DFT results

| Compound | Case | Functional | Remark | Result |
|---|---|---|---|---|
| electron-attachment-induced cleavage of vapor-phase InCl2(NC4H8) into neutral InCl(NC4H8) and the atomic chlorine anion | ligand: pyrrolidino | PBE0-D3(BJ)//ωB97X-D3(BJ) | not checked against measurements | Eth (thermochemical, 0 K) -0.01 eV |
| P in place of one Al atom 4.9 Å below the Al/Sc-terminated Al3Sc(111) surface | - | rev-vdW-DF2 | this method missed its lab check on pure metals | substitution energy E_sub with PH3 gas minus 3/2 H2 as the P reservoir and solid Al as the Al reservoir -0.39 eV |